First-principles data

According to PBEsol, Sn on Al's site in zinc-blende AlAs in F-43m (charge +1) has an interatomic separation r(Sn-As) for the 4 As atoms closest to Sn of 2.60 Å and a Sn–As bond-stretching force constant (4 nearest As neighbours) of 6.4 eV/Å².
According to HSE06, Sn_B in cubic boron monoarsenide in F-43m (charge +1) (remark: from a small supercell, whose images affect the defect strongly) has an interatomic separation r(Sn-As) for the 4 As atoms closest to Sn of 2.41 Å and a Sn–As bond-stretching force constant (4 nearest As neighbours) of 14.5 eV/Å².